Calculated properties

Calculations on the reaction AlMe2(OiPr) → AlMe(OiPr)* + Me* (AlMe2(OiPr) = isopropoxodimethylaluminium) at a full inhibitor layer of acetylacetone (enol) (bound by Hacac → C5H7O2* + ½ H2; 2.5 per nm²) on Ru(0001) (clean surface) (1.57 nm² slab cell, gas phase at 10 Pa) with transition-state theory on r2SCAN+rVV10 (remark: not checked against measurements; the inhibitors move aside, over an unknown barrier; with estimated vibrations) yield a log10 of the prefactor of the reaction from the adsorbed state in s⁻¹ at 250 °C of 13.1 and a log10 of the forward rate constant from the adsorbed state (s⁻¹) at 250 °C of 1.6.

Calculations on the reaction O-H* + WF6 → O-WF5* + HF at a full inhibitor layer of acetic acid (bound by AcOH + OH* → C2H3O2* + H2O; 3.4 per nm²) on a-SiO2 slab with 4.1 surface OH per nm² (1.45 nm² slab cell, gas phase at 10 Pa) with transition-state theory on r2SCAN+rVV10 (remark: not checked against measurements; one patch of a glass that a learned potential made; the slab has a lower form; with estimated vibrations) yield a log10 of the prefactor of the reaction from the adsorbed state in s⁻¹ at 400 °C of 10.6 and a log10 of the forward rate constant from the adsorbed state (s⁻¹) at 400 °C of -2.7.